{"compound": "Al-substituted wurtzite Ga0.75Sc0.25N (50% cation-site substitution)", "system": "zero pressure, one Al24Sc12Ga12N48 SQS, single-domain state", "method": "DFT (PBEsol)", "remark": "not checked against measurements", "piezoelectric modulus e33 [C/m²]": 2.05, "piezoelectric modulus e31 [C/m²]": -0.66, "piezoelectric modulus e15 [C/m²]": -0.28, "effective piezoelectric stress coefficient e31,f of a clamped film [C/m²]": -1.71}
{"compound": "lithium- and tantalum-codoped wurtzite AlN, with 4.17% and 4.17% of cation sites occupied, respectively", "system": "zero pressure, one Al44Li2Ta2N48 SQS, single-domain state", "method": "DFT (PBEsol)", "remark": "not checked against measurements", "piezoelectric modulus e33 [C/m²]": 1.86, "piezoelectric modulus e31 [C/m²]": -0.65, "piezoelectric modulus e15 [C/m²]": -0.32, "effective piezoelectric stress coefficient e31,f of a clamped film [C/m²]": -1.33}